With SCAN, we obtain for In3As2Sb in I-4m2, No. 119 (remark: doubtful: it includes the strain energy of another functional's geometry) a formation energy per atom of -0.3 eV atom⁻¹.